formula	case	functional	remark	Ti 2p3/2 core-level shift with respect to the substrate line [eV]
clean C54 TiSi2(001) surface	surface Ti atom (bonded to 8 Si, and to O of the adsorbate; level with the adsorbate-free surface's top heavy atom; one of 2 alike) beside intact adsorbed hexafluoroacetylacetone (enol), coverage 0.64 per nm²	RPBE ΔSCF on r²SCAN+rVV10 geometries	its lab check passed, but had no case like this; the thin slab distorts; the surface is metastable, as it has a lower form	0.58